{"compound": "clean (100) surface of copper", "system": "surface Cu atom (bonded to 8 Cu, and to 2 C of the adsorbate; 0.2 Å above the adsorbate-free surface's top heavy atom) beside intact adsorbed C2H4, surface coverage 0.99 nm⁻²", "method": "r²SCAN ΔSCF on r²SCAN+rVV10 geometries", "Cu 2p3/2 BE (vs. EF, one-point calibration to experiment) [eV]": 932.89, "Cu 2p3/2 core-level shift with respect to the substrate line [eV]": 0.08, "initial-state component of the Cu 2p3/2 binding energy shift with respect to the substrate line [eV]": 0.06, "ΔBE_final(Cu 2p3/2) vs. substrate peak [eV]": 0.02}